tetragonal Au2ZnCl4 (space group P4_2/nnm) by r2SCAN+rVV10 => net spin moment 0.0 μB per atom
tetragonal Be4PtRh2 (space group I4/mmm) by r2SCAN+rVV10 => net spin moment 0.0 μB per atom
tetragonal Bi4CsF13 (space group I-4) by r²SCAN => net spin moment 0.0 μB per atom
monoclinic Hg2BOF3 (space group Pm) by r2SCAN+rVV10 => net spin moment 0.0 μB per atom
rhombohedral HfPbO3 (space group R-3c) by r2SCAN+rVV10 => net spin moment 0.0 μB per atom
hexagonal BeNbSi (space group P-62m) by r²SCAN => net spin moment 0.0 μB per atom
orthorhombic NaK2As (space group Cmcm) by HSE => net spin moment 0.0 μB per atom
rhombohedral Bi2Y3NaTe2 (space group R-3m) by GGA-PBEsol => net spin moment 0.0 μB per atom
trigonal BiCdSrH (space group P-3m1) by r²SCAN => net spin moment 0.0 μB per atom
rhombohedral Hg9O (space group R-3m) by r²SCAN => net spin moment 0.0 μB per atom
Sr2GeP4 (space group I-42d) by r²SCAN => net spin moment 0.0 μB per atom
CaPd3P (space group Aea2) by r²SCAN => net spin moment 0.0 μB per atom
monoclinic SnAl2Te4 (space group C2) by r²SCAN => net spin moment 0.0 μB per atom
orthorhombic AuRbSe (space group Cmcm) by r2SCAN+rVV10 => net spin moment 0.0 μB per atom
monoclinic Y2C2Se (space group C2/m) by r2SCAN+rVV10 => net spin moment 0.0 μB per atom
trigonal Mg2CaI3Br3 (space group P31m) by optB88-vdW => net spin moment 0.0 μB per atom
trigonal PdSr2C3 (space group P3m1) by r²SCAN => net spin moment 0.0 μB per atom
Sb2Si2O7 (space group P-3m1) by r2SCAN+rVV10 => net spin moment 0.0 μB per atom
Sr3BiN (space group Pm-3m) by r2SCAN+rVV10 => net spin moment 0.0 μB per atom
monoclinic LiGeTaO5 (space group Cc) by r²SCAN => net spin moment 0.0 μB per atom
hexagonal TiLa3As5 (space group P6_3/mcm) by r2SCAN+rVV10 => net spin moment 0.0 μB per atom
ScBr3 (space group P-31m) by r2SCAN+D4 => net spin moment 0.0 μB per atom
cubic Pt3Ta (space group Pm-3m) by r²SCAN (remark: the magnetic order is undecided) => net spin moment 0.0 μB per atom
Ag2I3Br4 (space group R-3m) by vdW-DF3-opt2 => net spin moment 0.0 μB per atom